[DFT (r2SCAN)] Sr2Rh4PtSn3 [P-4m2]: mean Bader charge (Sr) = 1.43 e, mean Bader charge (Rh) = -0.77 e, mean Bader charge (Pt) = -0.73 e, mean Bader charge (Sn) = 0.32 e